DFT results

* CdSiP$_{2}$ chalcopyrite, (110) face, P termination above CdSi, from the bulk band edges: HSE ionization potential 5.81 eV
* CaGa4O7 [C2/c], (111) surface, ending in O over Ca, Ga and O, from the bulk band edges: HSE ionization potential 7.58 eV
* InGaZnO4 [P2/m], N on O's site next to a vacancy of Ga, an ordered alloy: r²SCAN (remark: the host may rearrange around N_O–v_Ga(0)) (3-/0) CTL above the VBM 1.82 eV
* In$_{2}$Te$_{3}$ [No. 109], H$_{i}$: r2SCAN+rVV10 with HSE06 band edges (-/+) CTL above the VBM 1.04 eV, (-/+) CTL below the CBM 0.87 eV
* CuZn$_{2}$AlS$_{4}$ [No. 121], Li$_{Zn}$: HSE (remark: further charges may be stable) acceptor ionization energy (-/0) 0.34 eV, (-/0) CTL below the CBM 2.75 eV
* rutile TiO$_{2}$, nitrogen hopping between interstitial positions, triply positive: r²SCAN (remark: this method missed its lab check) energy barrier for migration in three dimensions 1.05 eV
* monoclinic MgWO$_{4}$, H$_{i}$: r2SCAN with HSE06 band edges (remark: further charges may be stable) (0/+) CTL above the VBM 3.79 eV, donor ionization energy (0/+) 1.06 eV
* wurtzite GaN [No. 186], F$_{i}$-Cd$_{Ga}$: HSE (remark: Cd_Ga–F_i can rearrange into a lower defect; shallow levels aren't counted) lowest stable net charge -2 e
* Ca3N2 [Ia-3], (110) surface, ending in Ca2N over Ca2N2, from the bulk band edges: HSE conduction band minimum below the vacuum level 1.38 eV
* rock-salt NaCl, (110) face, a half-occupied layer of NaCl termination above NaCl: r²SCAN empty surface state depth below E$_{C}$ 0.10 eV, isotropic surface stress f (tensile positive) 0.2 N/m
* SrIn2S4 [Fddd], interstitial In, in the growth that favours it most: r2SCAN+rVV10 with HSE06 band edges (remark: further charges may be stable) energy of formation for net charge +3 with the electron chemical potential at the VBM -2.75 eV, energy of formation for net charge +2 with the electron chemical potential at the VBM -1.93 eV, energy of formation for net charge +1 with the electron chemical potential at the VBM -1.10 eV, energy of formation for net charge 0 with the electron chemical potential at the VBM 2.07 eV
* B-Ta$_{2}$O$_{5}$ [No. 15], Zn$_{i}$: DD-RSH-CAM (remark: further charges may be stable) (+/2+) CTL above the VBM 4.95 eV, (+/2+) CTL below the CBM 0.76 eV
* LiBS2O8 [Pc], (021) surface, ending in 2 O (out of 3 O) over half a plane of O and O, from the bulk band edges: r²SCAN conduction band minimum below the vacuum level 2.08 eV
* Cu$_{2}$AlSe$_{2}$S [No. 9], (001) face, Se$_{2}$S termination above CuAl and, on the other side, Cu termination above CuAl: r²SCAN mean E$_{surf}$ 0.57 J/m², directionally averaged mean tensile surface stress f 0.0 N/m
* MgSeO$_{4}$ [No. 62], O$_{i}$: HSE (+/2+) CTL above the VBM 1.02 eV, (+/2+) CTL below the CBM 4.60 eV, (0/+) CTL above the VBM 1.50 eV, donor ionization energy (0/+) 4.13 eV, (2-/0) CTL above the VBM 3.79 eV, (2-/0) CTL below the CBM 1.84 eV
* Ag$_{2}$Pd(SO$_{4}$)$_{2}$ [No. 2], (011) face, Ag termination above O, from the bulk band edges: r²SCAN ionization potential 6.15 eV
* CaAs2O6 [P-31m], (10-10) surface, ending in half a plane of CaO2 over As, from the bulk band edges: HSE conduction band minimum below the vacuum level 2.43 eV
* CuZn2InSe4 [I-42m], Al on Zn's site, in the growth that favours it most: r2SCAN with HSE06 band edges energy of formation for net charge +1 with the electron chemical potential at the VBM -0.62 eV, energy of formation for net charge 0 with the electron chemical potential at the VBM 0.80 eV
* theta-Al$_{2}$O$_{3}$, V$_{Al}$-Mg$_{Al}$: PBE0 (remark: Mg_Al–v_Al can rearrange into a lower defect) (2-/-) CTL above the VBM 1.79 eV
* half-Heusler LaPdBi, H$_{i}$, in the growth environment that most promotes this defect: r2SCAN+rVV10 with HSE06 band edges (remark: further charges may be stable) formation energy with the Fermi level at midgap 1.22 eV
* brannerite-type ZnV2O6 [C2/m], interstitial O: r2SCAN with HSE06 band edges (remark: further charges may be stable) no-phonon line energy for electron trapping by the defect in charge state +2 2.40 eV, relaxation energy E$_{rel}$ (electron capture, initial charge +2) 0.90 eV, E$_{em}$ (radiative e⁻ capture, initial charge +2) 1.50 eV, emission FWHM at 300 K for electron capture in charge state +2 0.60 eV
* AuGaS$_{2}$ [No. 9], Mg$_{Ga}$: r2SCAN with HSE06 band edges acceptor ionization energy (-/0) 0.07 eV, (-/0) CTL below the CBM 2.07 eV
* Li$_{4}$UO$_{5}$ [No. 87], N$_{O}$, site multiplicity 2, Wyckoff letter b, coordinates 0, 0, 0.5: HSE (0/+) CTL above the VBM 0.89 eV, donor ionization energy (0/+) 3.14 eV, acceptor ionization energy (-/0) 1.62 eV, (-/0) CTL below the CBM 2.42 eV
* orthorhombic perovskite SrZrO$_{3}$ [No. 62], Zr$_{Sr}$: r2SCAN with HSE06 band edges (remark: further charges may be stable) (+/2+) CTL above the VBM 4.74 eV, (+/2+) CTL below the CBM 0.57 eV
* rutile SnO$_{2}$ [No. 136], Co$_{i}$: r2SCAN with HSE06 band edges (remark: further charges may be stable) (2+/3+) CTL above the VBM 1.61 eV, (2+/3+) CTL below the CBM 1.23 eV
* CuSb$_{2}$F$_{12}$ [No. 2], (010) face, a half-occupied layer of Cu termination above 6 F: r2SCAN+rVV10 empty surface state depth below E$_{C}$ 0.11 eV, isotropic surface stress f (tensile positive) -0.4 N/m
* SrGa$_{2}$O$_{4}$ [No. 14], Ga$_{i}$: r2SCAN with HSE06 band edges (remark: further charges may be stable) no-phonon line energy for hole trapping by the defect in charge state +1 2.45 eV, reorganization energy for hole capture by the q = +1 defect 1.39 eV, average phonon energy for hole capture in charge state +1 48 meV, classical hole capture barrier (q = +1) 0.20 eV, luminescence band maximum for radiative capture of a hole by the defect with charge +1 1.06 eV, 300 K emission peak width (FWHM) for capture of a VBM hole by the +1 charge state 0.71 eV
* trirutile Bi$_{2}$MgO$_{6}$, Tm$_{Bi}$, μ$_{i}$ fixed by the host's decomposition phases: r2SCAN with HSE06 band edges (remark: further charges may be stable) energy of formation for net charge -1 with the electron chemical potential at the VBM 3.95 eV, energy of formation for net charge -2 with the electron chemical potential at the VBM 5.22 eV
* BiSb$_{3}$Se$_{6}$ [No. 11], V$_{Bi}$, in the growth environment that most promotes this defect: r2SCAN+rVV10 with HSE06 band edges (remark: further charges may be stable) energy of formation for net charge +1 with the electron chemical potential at the VBM 0.91 eV, energy of formation for net charge -3 with the electron chemical potential at the VBM 1.17 eV
* LaV$_{0.125}$Y$_{0.875}$O$_{3}$ [No. 62], disordered solid solution: r2SCAN+U ΔE$_{mix}$ 16.3 meV per atom, Ω (regular solution model) 0.745 eV per shared site, crystal density 6.04 g cm⁻³, (V − V$_{Vegard}$)/V$_{Vegard}$ 0.3 %
* β-AgCuPO$_{4}$, (010) face, AgCuO$_{2}$ termination above O: r²SCAN E$_{surf}$ 0.65 J/m²
* ordered Cd$_{0.5}$Zn$_{0.5}$Te [No. 115], V$_{Zn}$: r2SCAN+rVV10 with HSE06 band edges (2-/-) CTL above the VBM 0.60 eV, (2-/-) CTL below the CBM 1.22 eV